Calculated properties

When Ba$_4$Pt$_2$Ga$_3$ in C2/m is calculated with r²SCAN, the calculated energy gap is 0.00 eV.
We ran r²SCAN on La$_3$RhPdPtSn$_3$ in P$\bar{6}$ and found that its plasma frequency is 2.69 eV, its Fermi velocity v$_F$ (rms) is 4.67 ×10⁵ m/s, its resistivity–mean free path product (ρλ) is 33.2 ×10⁻¹⁶ Ω m², its minimum unscreened plasma frequency is 2.30 eV, its largest principal value of ω$_p$ is 3.33 eV and its figure of merit ρλ along the optimal transport axis is 21.6 ×10⁻¹⁶ Ω m².
When In$_2$Te$_2$S in I4$_1$md is calculated with HSE, the calculated direct gap E$_g$^dir is 1.91 eV, the calculated E$_g$ (with SOC) is 1.79 eV and the calculated smallest direct gap including spin–orbit coupling (SOC) is 1.79 eV.
We ran r²SCAN on La$_6$Fe$_9$Al$_4$As in I4/mcm and found that its La 5d projected DOS at the Fermi level (states/eV per La atom) is 0.94, its La 4f projected DOS at the Fermi level (states/eV per La atom) is 0.11, its Fe 3d projected DOS at the Fermi level (states/eV per Fe atom) is 0.72, its Al 3p projected DOS at the Fermi level (states/eV per Al atom) is 0.33, its As 4s projected DOS at the Fermi level (states/eV per As atom) is 0.030 and its As 4p projected DOS at the Fermi level (states/eV per As atom) is 0.11.
We ran r²SCAN on Mg$_5$Au$_3$ in P6$_3$/mcm and found that its average atomic basin volume of magnesium from Bader analysis is 6.8 Å3 and its average atomic basin volume of gold from Bader analysis is 39.8 Å3.
We ran r2SCAN+U on K$_2$CeYO$_4$ in P2/m and found that its formation energy relative to the convex hull is 12 meV per atom and its theoretical density is 4.53 g/cm^3.
When AgPu2O8 in C2/m is calculated with r²SCAN, the b-axis hole effective mass is 2.3 m_0 and the hole effective mass along a is 2.7 m_0.
We ran r2SCAN+rVV10 on Cs4GeTe6 in P21/c and found that its m$_e$* along b is 0.67 m_0, its effective electron mass along a* is 1.1 m_0 and its electron effective mass along the c axis is 1.5 m_0.
When La6Mg23C in Fm-3m is calculated with r²SCAN, the stiffness coefficient c$_{11}$ is 61.4 GPa, the stiffness coefficient c$_{12}$ is 30.2 GPa and the stiffness coefficient c$_{44}$ is 31.9 GPa.
When Rh$_3$Zn in I4/mmm is calculated with r²SCAN, the heat of formation is -0.20 eV atom⁻¹.
We ran r²SCAN on La$_3$Pt$_6$Zn$_2$ in Im$\bar{3}$m and found that its Zn 3d electron count per atom (filled states) is 10 and its occupied Zn 3d band centre relative to E$_F$ is -7.44 eV.
When RaLa2Br8 in C2/m is calculated with HSE, the calculated direct gap E$_g$^dir is 4.55 eV, the calculated E$_g$ (with SOC) is 4.42 eV and the calculated smallest direct gap including spin–orbit coupling (SOC) is 4.42 eV.